DFT results

a Ga dangling bond (backed by three As) near the interface of Al2O3 on In0.5Ga0.5As(110), 1.2 Å into the In0.5Ga0.5As from interface 1, the upper (110) face of In0.5Ga0.5As against Al2O3, total charge 0, reaction: Ga-H + H2O → Ga-OH + H2 by HSE06 (remark: one path at one site in one model; the products have a lower arrangement; not checked against measurements) → final-state energy EFS measured from the neutral passivated site and gas-phase H2O at infinite separation -0.30 eV